First-principles data

crystal  system  theory  remark  result
reaction Ru(C6H6)(chd)* → Ru(C6H6)* + chd* on Ru(0001) precovered with 5.0 O per nm²  1.59 nm² cell, chd: 1,3-cyclohexadiene  r2SCAN+rVV10//rev-vdW-DF2  the same calculation in rev-vdW-DF2 missed its lab check on clean surfaces' barriers; the path may rise further; any barrier to entering the layer is left out; only an estimate, as no saddle converged  E_TS relative to the gas-phase reactant -0.77 eV
decomposition of surface-bound BH3 to surface-bound BH2 and H on Mo(110) with 6.2 coadsorbed Br atoms per nm²  1.12 nm² cell  optB88-vdW//rev-vdW-DF2  the same calculation in rev-vdW-DF2 missed its lab check on clean surfaces' barriers; any barrier to entering the layer is left out  E_TS relative to the gas-phase reactant -1.93 eV
reaction Rh(acac)(cod)* → Rh(cyclo[CH2CH2CHCHCH2CHCHCH])(acac)* + H* on Rh(111) precovered with 3.8 NH per nm²  1.57 nm² cell, acac: acetylacetonate, cod: 1,5-cyclooctadiene  RPBE//rev-vdW-DF2  any barrier to entering the layer is left out  E_TS relative to the gas-phase reactant 2.73 eV
the reaction CH3NH2* → CH3NH* + H* on Al-terminated RuAl(100)  -  rev-vdW-DF2  this method missed its lab check  E_TS relative to the gas-phase reactant -0.13 eV
reaction Ir(acac)(CO)2* → Ir(CH3C(O)CC(CH3)O)(CO)2* + H* on Ir(111) precovered with 2.5 acac per nm²  1.61 nm² cell, acac: acetylacetonate  RPBE//rev-vdW-DF2  -  E_TS relative to the gas-phase reactant 3.72 eV; E_TS(covered) − E_TS(clean), both relative to the gas phase 3.15 eV
the reaction Ti(CH3)2Cp2* → Ti(CH3)Cp2* + CH3* on Si-terminated C54-TiSi2(111) precovered with 8.8 Si per nm²  1.82 nm² cell  rev-vdW-DF2  this method missed its lab check on clean surfaces' barriers; the search may have missed a lower arrangement of the layer  E_TS relative to the gas-phase reactant -0.67 eV; E_TS(covered) − E_TS(clean), both relative to the gas phase -0.13 eV